First-principles data

La2Ru3RhSi4 [P-4m2] by r2SCAN → unscreened plasma energy ħω_pl 3.9 eV, rms Fermi velocity 0.49 ×10⁶ m/s, ħω_ln 20 meV, ħω̄_2 26 meV, λ⟨ω²⟩ 200 meV², phonon energy at 50% of the integrated e-ph coupling strength λ 18 meV